First-principles data

r2SCAN predicts that the (001) Zn2K2As2Br surface (space group I4/mmm, No. 139) has a work function of 5.55 eV.
r2SCAN predicts that the (110) surface of Heusler Ru2TaAl (space group Fm-3m) has a work function of 4.60 eV.
r2SCAN predicts that the (0001) RhRuTc6Y4 surface (space group P-3m1, No. 164) has a work function of 2.66 eV.
r2SCAN predicts that the (131) Mo3C2 surface (space group C2/m, No. 12) has a work function of 4.24 eV.
r2SCAN gives the (0001) Hf3CN surface (space group R-3, No. 148) a work function of 4.24 eV.
r²SCAN+rVV10 predicts that the (105) In3BiTe4 surface (space group I4/mmm, No. 139) has a work function of 4.31 eV.
r2SCAN gives the (10-11) surface of CaGe2 (space group P-3m1) a work function of 3.77 eV.
r2SCAN gives the (131) surface of BaPd3Sb4 (space group Cmcm) a work function of 4.16 eV.